First-principles data

## hexagonal ZrAsH (space group P-6m2)
r²SCAN results
atomic volume: 13.9 Å³/atom

## trigonal HfTeS (space group P3m1)
vdW-DF-cx results
atomic volume: 25.4 Å³/atom

## trigonal U2Rh12Si7 (space group P-3)
r²SCAN results
atomic volume: 14.9 Å³/atom

## In4SbS8 (space group F-43m)
r2SCAN+rVV10 results
atomic volume: 24.1 Å³/atom